1. amorphous In-Ga mixed oxide with a molar In-to-Ga ratio of 1:5, O atom (bonded to 3 Ga at 1.81 to 1.93 Å) (the higher in coupling of 2 such), defect-free quenched configuration #2: r²SCAN with semicore states (remark: such values missed their lab check; a learned potential made the glass) ¹⁷O quadrupole coupling constant (C_Q) 5.21 MHz
2. amorphous multicomponent oxide with In, Ga and Zn cations in a mole ratio of 3:1:2, O atom (bonded to 2 In, 1 Ga and 1 Zn; 2.82 Å from the defect) at an O vacancy holding one H (charge +1; as H on metal; the missing O was bonded to 1 In, 1 Ga and 2 Zn; nearest metals Zn at 2.0 Å, Zn at 2.0 Å, In at 2.5 Å, Ga at 2.9 Å and Ga at 3.2 Å): LAK on r²SCAN geometries (remark: such values missed their lab check; a learned potential made the glass; the sign means little, as η is near 1) ¹⁷O quadrupole coupling constant (C_Q) 3.23 MHz
3. a-InGaZnO4, O atom (bonded to 1 In and 3 Zn; 2.70 Å from the defect) at interstitial H (charge -1; as H on metal; nearest metals Ga at 1.7 Å, Zn at 1.8 Å, Ga at 2.9 Å, Zn at 2.9 Å and Ga at 3.2 Å): LAK on r²SCAN geometries (remark: such values missed their lab check; a learned potential made the glass; usually not the lowest form at this charge) ¹⁷O quadrupole coupling constant (C_Q) 1.93 MHz
4. amorphous In-Zn mixed oxide with a molar In-to-Zn ratio of 1:1, O atom (bonded to 2 In and 2 Zn; 3.98 Å from the defect) at interstitial H (charge -1; as a hydroxyl; nearest metals In at 2.6 Å, Zn at 2.6 Å, In at 2.6 Å, Zn at 2.7 Å and In at 2.9 Å): HSE06 on r²SCAN geometries (remark: such values missed their lab check; a learned potential made the glass; it may ionize in a larger cell; metals trap two of the electrons, and in HSE06 such forms are almost never as stable as charge +1) ¹⁷O quadrupole coupling constant (C_Q) 2.79 MHz
5. amorphous In-Zn oxide (In:Zn = 1:2), O atom (bonded to 1 In and 3 Zn; 3.42 Å from the defect) at interstitial H (charge -1; as H on metal; nearest metals Zn at 1.6 Å, In at 2.0 Å, Zn at 2.3 Å, Zn at 2.8 Å and In at 3.3 Å): DFT-r2SCAN (remark: such values missed their lab check; a learned potential made the glass; usually not the lowest form at this charge) ¹⁷O quadrupole coupling constant (C_Q) -2.44 MHz, EFG asymmetry parameter η 0.50
6. amorphous In-Ga mixed oxide with a molar In-to-Ga ratio of 1:2, O atom (bonded to 3 In and 1 Ga; 3.63 Å from the defect) at interstitial H (charge -1; as a hydroxyl; nearest metals In at 2.6 Å, In at 2.7 Å, Ga at 2.9 Å, Ga at 3.0 Å and Ga at 3.2 Å): HSE06 on r²SCAN geometries (remark: such values missed their lab check; a learned potential made the glass; metals trap two of the electrons, and in HSE06 such forms are almost never as stable as charge +1; includes a lasting rearrangement of the glass) ¹⁷O quadrupole coupling constant (C_Q) 2.52 MHz
7. amorphous multicomponent oxide with In, Ga and Zn cations in a mole ratio of 4:1:1, O atom (bonded to 3 In; 2.99 Å from the defect) at an O vacancy (charge 0; the missing O was bonded to 3 In and 1 Zn; nearest metals In at 1.9 Å, In at 2.0 Å, In at 2.4 Å, Zn at 2.7 Å and Ga at 3.6 Å): HSE06 on r²SCAN geometries (remark: such values missed their lab check; a learned potential made the glass; it may ionize in a larger cell) ¹⁷O quadrupole coupling constant (C_Q) 4.43 MHz
8. amorphous multicomponent oxide with In, Ga and Zn cations in a mole ratio of 1:3:6, O atom (bonded to 1 In, 1 Ga and 2 Zn at 2.01 to 2.19 Å), defect-free quenched configuration #2: LAK on r²SCAN geometries (remark: such values missed their lab check; a learned potential made the glass; the sign means little, as η is near 1) ¹⁷O quadrupole coupling constant (C_Q) 2.50 MHz
9. amorphous multicomponent oxide with In, Ga and Zn cations in a mole ratio of 3:1:1, O atom (bonded to 3 In; 3.39 Å from the defect) at an O vacancy (charge +2; the missing O was bonded to 3 In; nearest metals In at 2.1 Å, In at 2.2 Å, In at 2.3 Å, In at 3.2 Å and In at 3.3 Å): DFT-r2SCAN (remark: such values missed their lab check; a learned potential made the glass) ¹⁷O quadrupole coupling constant (C_Q) 5.79 MHz, EFG asymmetry parameter η 0.36
10. a-In2O3, O atom (bonded to 4 In; 2.76 Å from the defect) at an O vacancy holding one H (charge +1; as H on metal; the missing O was bonded to 3 In; nearest metals In at 2.0 Å, In at 2.2 Å, In at 2.5 Å, In at 3.2 Å and In at 3.7 Å): LAK on r²SCAN geometries (remark: such values missed their lab check; a learned potential made the glass) ¹⁷O quadrupole coupling constant (C_Q) -3.23 MHz
11. amorphous Ga-Zn mixed oxide with a molar Ga-to-Zn ratio of 1:2, O atom (bonded to 2 Ga and 2 Zn; 3.36 Å from the defect) at an O vacancy holding two H (charge 0; as two H on metals; the missing O was bonded to 1 Ga and 3 Zn; nearest metals Zn at 1.6 Å, Ga at 1.9 Å, Zn at 1.9 Å, Zn at 3.0 Å and Zn at 3.2 Å): DFT-r2SCAN (remark: such values missed their lab check; a learned potential made the glass) ¹⁷O quadrupole coupling constant (C_Q) 3.57 MHz, EFG asymmetry parameter η 0.37
12. amorphous In-Ga oxide (In:Ga = 1:1), O atom (bonded to 1 In and 2 Ga; 3.01 Å from the defect) at interstitial H (charge -1; as a hydroxyl; nearest metals Ga at 2.5 Å, In at 2.7 Å, Ga at 2.8 Å, In at 3.1 Å and Ga at 3.3 Å): LAK on r²SCAN geometries (remark: such values missed their lab check; a learned potential made the glass; it may ionize in a larger cell; metals trap two of the electrons, and in HSE06 such forms are almost never as stable as charge +1; includes a lasting rearrangement of the glass) ¹⁷O quadrupole coupling constant (C_Q) 3.71 MHz
13. amorphous In-Ga-Zn oxide (In:Ga:Zn = 2:1:1), O atom (bonded to 1 In, 1 Ga and 1 Zn; 3.60 Å from the defect) at interstitial H (charge -1; as a hydroxyl; nearest metals In at 2.4 Å, In at 2.6 Å, Zn at 2.6 Å, In at 2.6 Å and In at 3.3 Å): LAK on r²SCAN geometries (remark: such values missed their lab check; a learned potential made the glass; it may ionize in a larger cell; metals trap two of the electrons, and in HSE06 such forms are almost never as stable as charge +1) ¹⁷O quadrupole coupling constant (C_Q) 5.29 MHz
14. amorphous multicomponent oxide with In, Ga and Zn cations in a mole ratio of 1:3:2, O atom (bonded to 1 In and 2 Ga at 1.85 to 2.22 Å), defect-free quenched configuration #7: DFT-r2SCAN (remark: such values missed their lab check; a learned potential made the glass) ¹⁷O quadrupole coupling constant (C_Q) 3.04 MHz, EFG asymmetry parameter η 0.14
15. amorphous In-Ga-Zn oxide (In:Ga:Zn = 4:2:3), O atom (bonded to 1 In and 3 Zn at 2.00 to 2.11 Å), defect-free, quenched sample 4: LAK on r²SCAN geometries (remark: such values missed their lab check; a learned potential made the glass) ¹⁷O quadrupole coupling constant (C_Q) -3.22 MHz
16. amorphous In-Ga oxide (In:Ga = 3:1), O atom (bonded to 4 In at 2.12 to 2.44 Å), defect-free, quenched sample 4: DFT-r2SCAN (remark: such values missed their lab check; a learned potential made the glass) ¹⁷O quadrupole coupling constant (C_Q) -2.01 MHz, EFG asymmetry parameter η 0.24